amorphous form of InGaZnO4, O atom (bonded to 3 In; 3.34 Å from the defect) at interstitial H (charge +1; as a hydroxyl; nearest metals Ga at 2.5 Å, In at 2.7 Å, In at 2.8 Å, Ga at 3.1 Å and In at 3.1 Å) by HSE06 on r2SCAN geometries (remark: such values missed their lab check; a learned potential made the glass) -> ¹⁷O quadrupolar coupling constant C_Q 5.17 MHz